WRh (space group Pmma, #51), (010) biaxial strain, ε = -1.2% | DFT-PBEsol (remark: doubtful) | E_strained − E_unstrained 9.189 meV/atom
In2ZrF6 (space group C2/m), +2% uniaxial strain along [100], other dimensions held | DFT-PBEsol | E_strained − E_unstrained 0.691 meV/atom | axial stress under uniaxial loading (tensile positive) 0.552 GPa
SnGeSSe (space group R3m), +4.5% biaxial strain in the (0001) plane | DFT-PBEsol | E_strained − E_unstrained 24.33 meV/atom | average in-plane normal stress (+ tensile, − compressive) 3.768 GPa
Sn2Si3C3 (space group Pm), -0.5% biaxial strain in the (100) plane | PET-MAD-S 1.6 (machine-learned potential) | E_strained − E_unstrained 0.848 meV/atom | average in-plane normal stress (+ tensile, − compressive) -1.082 GPa